DFT (r2SCAN) predicts that Cu4InAl in F-43m has a first-neighbor distance r(Cu–Cu) of 2.43 Å, a Cu–Al nearest-neighbor distance of 2.86 Å and a Cu–In nearest-neighbor distance of 2.86 Å.

r2SCAN+rVV10 predicts that rhombohedral SrZnPBr in No. 166 has a heat of formation of -1.37 eV atom⁻¹.